Compound  Space group  Theory  Result
Li4NbO4  I4/m  r2SCAN meta-GGA  shortest Li–O bond length 1.92 Å; shortest Nb–O bond length 1.94 Å
AgB₂S₄O₁₆  P1̄  r2SCAN meta-GGA  shortest S–O bond length 1.41 Å; shortest B–O bond length 1.46 Å; shortest Ag–O bond length 2.13 Å
BaZnPF  P4/nmm  r2SCAN meta-GGA  shortest Zn–P bond length 2.50 Å; shortest Ba–F bond length 2.62 Å
monoclinic LiVO₃  -  r2SCAN meta-GGA  shortest V–O bond length 1.63 Å; shortest Li–O bond length 1.98 Å
Y₃O₄Br  Cmcm  r2SCAN meta-GGA  shortest Y–O bond length 2.17 Å; shortest Y–Br bond length 3.21 Å
Ba2CuUO6  I4/m  r2SCAN meta-GGA  shortest Cu–O bond length 1.98 Å; shortest U–O bond length 2.03 Å; shortest Ba–O bond length 2.88 Å
AgIn₅Se₈ (silver indium selenide)  P4̄2m  r²SCAN+rVV10  shortest In–Se bond length 2.56 Å; shortest Ag–Se bond length 2.64 Å
BaMgO₂ (barium magnesium oxide)  P3₁21  r2SCAN meta-GGA  shortest Mg–O bond length 1.94 Å; shortest Ba–O bond length 2.69 Å
Lu₂MgS₄ thiospinel  -  r2SCAN meta-GGA  shortest Mg–S bond length 2.48 Å; shortest Lu–S bond length 2.68 Å
KZn₂(BO₃)Br₂  R32  r2SCAN meta-GGA  shortest B–O bond length 1.37 Å; shortest Zn–O bond length 1.95 Å; shortest Zn–Br bond length 2.40 Å; shortest K–Br bond length 3.29 Å
Sr₂NbN₃ (strontium niobium nitride)  C2/c  r2SCAN meta-GGA  shortest Nb–N bond length 1.89 Å; shortest Sr–N bond length 2.59 Å
CaFe₃O(PO₄)₃  P2₁/m  r²SCAN+U  shortest P–O bond length 1.52 Å; shortest Fe–O bond length 1.87 Å; shortest Ca–O bond length 2.39 Å
SrRuO₃ (strontium ruthenium oxide)  R3̄c  r2SCAN meta-GGA  shortest Ru–O bond length 1.99 Å; shortest Sr–O bond length 2.50 Å
purple plague (AuAl₂)  Fm3̄m  r2SCAN meta-GGA  shortest Au–Al bond length 2.60 Å
Y3NbO7  C2221  r2SCAN meta-GGA  shortest Nb–O bond length 1.91 Å; shortest Y–O bond length 2.21 Å
ScCr(BO₃)₂  R3̄  r²SCAN+U  shortest B–O bond length 1.38 Å; shortest Cr–O bond length 2.00 Å; shortest Sc–O bond length 2.13 Å